DFT results

When Na4MgTe2Br2 [I4/mmm] is calculated with DFT (r2SCAN), the mean electronic relative permittivity is 4.264.
We ran DFT (PBEsol) on a neutral Nb-on-Ta antisite (next to 12 Co, 1 Nb and 3 Ti) in TiTa2NbCo8 [P3m1] (36-atom cell) and found that its mean outward shift of the defect site's first shell of neighbours is 0.002 Å and its largest shift of a host atom is 0.015 Å.
When a FeB-type TiSi(001) slab (10.0-Å-thick slab) is calculated with WC (remark: doubtful: it includes the strain energy of another functional's geometry), the surface energy is 2.64 J/m2.
We ran DFT (PBE) on a MnFe6(001) slab [C2/m] (11.3-Å-thick slab) (remark: doubtful) and found that its density of states within about 0.2 eV of the Fermi level is 1.252 states/eV per atom, its spin polarisation near the Fermi level is -7.69 % and its largest spin moment on one atom is 2.679 μB.
When InGa2AlAs2N2 [Cm] is calculated with PET-OMAD-S (machine-learned potential), the volume is 17.4 Å³/atom.
When a RhPb2(101) slab [I4/mcm] (4.4-Å-thick slab) is calculated with DFT (PBEsol), the density of states within about 0.2 eV of the Fermi level is 0.811 states/eV per atom.
When a neutral P-on-In antisite defect (next to 1 As, 2 P and 1 Sb) in In4P2AsSb [Pmm2] (32-site supercell, all Δμ = 0 relative to the elemental phases) is calculated with DFT (r2SCAN), the formation energy is 2.45 eV.
When an InGaAlAs3(010) slab [Imm2] (4.1-Å-thick slab) is calculated with DFT (PBEsol), the surface energy is 0.56 J/m2.